Simulation summary

1. Pd4GaAl3 (R3), neutral point defect Al(Ga), periodic cell with 32 atoms: r²SCAN+SOC density of states N(E) averaged over approximately E_F ± 0.4 eV 0.261 states/eV per atom
2. niobium subcarbide (P-3m1), point defect Zr(Nb), 1 of 18 replaced: r²SCAN density of states N(E) averaged over approximately E_F ± 0.4 eV 0.453 states/eV per atom
3. TaNbW6 (P4/mmm), neutral point defect Nb(Ta), periodic cell with 32 atoms: HSE12s density of states N(E) averaged over approximately E_F ± 0.4 eV 0.345 states/eV per atom
4. Sc4Hf4Co3IrCu4 (P-43m): BEEF-vdW density of states N(E) averaged over approximately E_F ± 0.4 eV 0.763 states/eV per atom
5. Mg14CuBi (P-6m2), point defect Al(Mg) (next to 12 Mg), with 7.14% aluminum: HSE12s density of states N(E) averaged over approximately E_F ± 0.4 eV 0.355 states/eV per atom
6. HfAgGe2 (P4/nmm), Sn substituting for Ge (next to 4 Ge and 4 Hf), 1 in 16: AM05 density of states N(E) averaged over approximately E_F ± 0.4 eV 0.400 states/eV per atom
7. MgLa2Zn3Ga4 (C222), point defect Si(Ga) (site 2 of 3), 1 of 12 replaced: r²SCAN+SOC density of states N(E) averaged over approximately E_F ± 0.4 eV 0.303 states/eV per atom
8. RuCuAl3 (I4mm), neutral point defect O(i), periodic cell with 25 atoms: r²SCAN density of states N(E) averaged over approximately E_F ± 0.4 eV 0.236 states/eV per atom
9. Ti2MoC2Si (P3m1), Ga substituting for Si (6-fold site), 1 in 8: HSE12s density of states N(E) averaged over approximately E_F ± 0.4 eV 0.302 states/eV per atom
10. Pt8AgAu (P2/m): LDA (VWN) density of states N(E) averaged over approximately E_F ± 0.4 eV 1.240 states/eV per atom
11. Hf3Te2 (I4/mmm), point defect S(Te), with 25% sulfur: HSE06+D3(BJ) density of states N(E) averaged over approximately E_F ± 0.4 eV 0.323 states/eV per atom
12. LaY2In (I-4m2), neutral point defect V(In), periodic cell with 36 atoms: vdW-DF3-opt1 density of states N(E) averaged over approximately E_F ± 0.4 eV 1.268 states/eV per atom
13. Sr3ScTa2O9 (P-3m1): r²SCAN density of states N(E) averaged over approximately E_F ± 0.4 eV 0.189 states/eV per atom
14. Ir3Si (I4/mcm), point defect Bi(Si), 1 of 8 replaced: r²SCAN density of states N(E) averaged over approximately E_F ± 0.4 eV 0.527 states/eV per atom
15. tin ditelluride (Pa-3), point defect I(Te), 1 of 16 replaced: HSE (remark: doubtful: the average over energy may be far from the value at the Fermi level itself, and can even change the other way) density of states N(E) averaged over approximately E_F ± 0.4 eV 0.206 states/eV per atom
16. TiHf4NbC6 (P3m1), neutral Nb-on-Ti antisite, 48-atom cell: r²SCAN density of states N(E) averaged over approximately E_F ± 0.4 eV 0.190 states/eV per atom
17. Ta3RhCo8 (P2/m): r²SCAN+SOC density of states N(E) averaged over approximately E_F ± 0.4 eV 0.801 states/eV per atom
18. Ga4AlSb5 (F222): r²SCAN density of states N(E) averaged over approximately E_F ± 0.4 eV 0.369 states/eV per atom
19. Ta3NbCo8 (P3m1), point defect Cu(Co) (site 3 of 4), 1 of 24 replaced: r²SCAN density of states N(E) averaged over approximately E_F ± 0.4 eV 1.140 states/eV per atom, spin polarization P close to the Fermi level -14.14 %, largest local magnetic moment (spin contribution) 1.772 μB
20. La2Ni4GeSi3 (P-4m2): r²SCAN density of states N(E) averaged over approximately E_F ± 0.4 eV 0.599 states/eV per atom
21. MnFe2Co8Ni (Cmm2), neutral Co vacancy (next to 11 Co and 1 Ni), 36-atom cell: r²SCAN density of states N(E) averaged over approximately E_F ± 0.4 eV 0.814 states/eV per atom, spin polarization P close to the Fermi level -64.79 %, largest local magnetic moment (spin contribution) 3.567 μB
22. Fe3Al2Si (P-3m1), point defect In(Si), 1 of 9 replaced: LDA density of states N(E) averaged over approximately E_F ± 0.4 eV 0.870 states/eV per atom, spin polarization P close to the Fermi level -31.33 %, M_tot per cell 10.98 μB, largest local magnetic moment (spin contribution) 0.852 μB
23. BaSrZn4AlSn3 (I212121): GGA-PBEsol (remark: doubtful) density of states N(E) averaged over approximately E_F ± 0.4 eV 0.250 states/eV per atom
24. TiCo6Al (P4/mmm), neutral Co vacancy (next to 4 Al and 8 Co), 32-atom cell: GGA-PBEsol density of states N(E) averaged over approximately E_F ± 0.4 eV 1.261 states/eV per atom, spin polarization P close to the Fermi level -60.06 %, M_tot per cell 24.02 μB, largest local magnetic moment (spin contribution) 1.504 μB